DFT results

Compound & Symmetry & Theory & Plasma frequency [eV] & rms band velocity at the Fermi level [×10⁵ m/s] & Bulk resistivity × electron mean free path [×10⁻¹⁶ Ω m²] & Lowest Drude plasma frequency [eV] & Maximum plasma frequency [eV] & ρ × λ (best axis) [×10⁻¹⁶ Ω m²] \\
\hline
Sc2TiAl9 & P4/mmm & DFT (r2SCAN) & 5.00 & 7.06 & 16.2 & 4.95 & 5.02 & 15.5 \\